With r²SCAN, we obtain for a carbon–silicon defect pair (C$_{O}$–Si$_{Hf}$) in monoclinic hafnium(IV) oxide (on the O site with 4 Hf neighbours at a mean 2.20 Å, net spin 0 μB at charge 0 and 1 μB at charge -1) (remark: it has rearranged away from the named sites; one charge is never the lowest (negative U); a lower electronic state was found; one vibration describes it poorly; from an extrapolated curve; such values missed their lab check) a Huang–Rhys factor in charge state -1, starting from the geometry of charge state 0 of 73. With HISS, we obtain for a zinc–vacancy defect pair (Zn$_{Ga}$–V$_{As}$) in zinc-blende gallium monoarsenide (net spin 1 μB at charge -1 and 0 μB at charge -2) (remark: one charge is never the lowest (negative U); one vibration describes it poorly; such values missed their lab check) a Huang–Rhys factor in charge state -1, starting from the geometry of charge state -2 of 55, an effective phonon energy ħΩ in charge state -1, along the -1/-2 configuration coordinate of 11 meV, a Huang–Rhys factor in charge state -2, starting from the geometry of charge state -1 of 41, an effective phonon energy ħΩ in charge state -2, along the -1/-2 configuration coordinate of 14 meV and a photoluminescence linewidth at 0 K for recombination of a valence-band hole with the defect in charge state -2 of 0.13 eV. Calculations on a phosphorus–phosphorus defect pair (P$_{Si}$–P$_{Si}$) in quartz (silicon(IV) oxide) (space group P3$_{2}$21) (net spin 1 μB at charge -1 and 0 μB at charge -2, in a metastable form at charge -1) with HISS (remark: one charge is never the lowest (negative U); one vibration describes it poorly; such values missed their lab check) yield a Huang–Rhys factor in charge state -1, starting from the geometry of charge state -2 of 79, an effective phonon energy ħΩ in charge state -1, along the -1/-2 configuration coordinate of 20 meV, a Huang–Rhys factor in charge state -2, starting from the geometry of charge state -1 of 70, an effective phonon energy ħΩ in charge state -2, along the -1/-2 configuration coordinate of 25 meV and a photoluminescence linewidth at 0 K for recombination of a valence-band hole with the defect in charge state -2 of 0.56 eV. With HSE, we obtain for a zinc–hydrogen defect pair (Zn$_{Al}$–H$_{i}$) in α-aluminum(III) oxide (space group R$\bar{3}$c) (net spin 0 μB at charge 0 and 1 μB at charge -1, in a metastable form at charge 0) (remark: one charge is never the lowest (negative U); one vibration describes it poorly; such values missed their lab check) a Huang–Rhys factor in charge state 0, starting from the geometry of charge state -1 of 24, an effective phonon energy ħΩ in charge state 0, along the 0/-1 configuration coordinate of 185 meV and an effective phonon energy ħΩ in charge state -1, along the 0/-1 configuration coordinate of 55 meV. With HISS, we obtain for an arsenic–tellurium defect pair (As$_{Si}$–Te$_{Si}$) in diamond cubic elemental silicon (net spin 1 μB at charge +2 and 0 μB at charge +1) (remark: it has rearranged away from the named sites; the pair isn't bound at some charges; one vibration describes it poorly; such values missed their lab check) a Huang–Rhys factor in charge state +2, starting from the geometry of charge state +1 of 36, an effective phonon energy ħΩ in charge state +2, along the +2/+1 configuration coordinate of 13 meV, a Huang–Rhys factor in charge state +1, starting from the geometry of charge state +2 of 22, an effective phonon energy ħΩ in charge state +1, along the +2/+1 configuration coordinate of 13 meV and an emission linewidth at 0 K for electron capture by the +2 charge state of 0.08 eV. Calculations on phosphorus at the oxygen position (P$_{O}$) in β-gallium sesquioxide (space group C2/m) (on the O site with 4 Ga neighbours at a mean 2.01 Å, net spin 1 μB at charge +4 and 0 μB at charge +3) with HSE (remark: it has rearranged away from the named sites; one charge is never the lowest (negative U); the same atoms are lower as another defect; an unsure charge correction; one vibration describes it poorly; such values missed their lab check) yield a Huang–Rhys factor in charge state +4, starting from the geometry of charge state +3 of 43, an effective phonon energy ħΩ in charge state +4, along the +4/+3 configuration coordinate of 26 meV, a Huang–Rhys factor in charge state +3, starting from the geometry of charge state +4 of 64, an effective phonon energy ħΩ in charge state +3, along the +4/+3 configuration coordinate of 27 meV and an emission linewidth at 0 K for electron capture by the +4 charge state of 0.41 eV.